Simulation summary

formula	space group	case	method	remark	result
ordered In₀.₂₅Al₀.₇₅P	#215	Sb_Al center, an ordered alloy	r²SCAN	-	unpaired electrons (charge +2) 0.0; unpaired electrons (charge +1) 1; unpaired electrons (charge 0) 0.0; unpaired electrons (charge -1) 1; local moment on the Sb atom (charge +1, in its PAW sphere) 0.10 μB; local moment on the Sb atom (charge -1, in its PAW sphere) 0.20 μB
Si2CN4	Aea2	Ta on C's site	r²SCAN	the spin is unsure	unpaired electrons (charge +2) 1; unpaired electrons (charge +1) 0.0; unpaired electrons (charge 0) 1; unpaired electrons (charge -1) 0.0; unpaired electrons (charge -2) 1; unpaired electrons (charge -3) 0.0
ordered Mg₀.₅Zn₀.₅Se	#115	Cu_Zn center, an ordered alloy	r²SCAN+rVV10	the spin is unsure	unpaired electrons (charge +1) 2; unpaired electrons (charge 0) 1; unpaired electrons (charge -1) 0.0; local moment on the Cu atom (charge +1, in its PAW sphere) 0.46 μB; local moment on the Cu atom (charge 0, in its PAW sphere) 0.38 μB
ordered Hf₀.₅Zr₀.₅O₂	#2	Pd_Zr center, an ordered alloy	r²SCAN	the spin is unsure	unpaired electrons (charge 0) 0.0; unpaired electrons (charge -1) 1; unpaired electrons (charge -2) 0.0; unpaired electrons (charge -3) 1; unpaired electrons (charge -4) 0.0; local moment on the Pd atom (charge -1, in its PAW sphere) 0.64 μB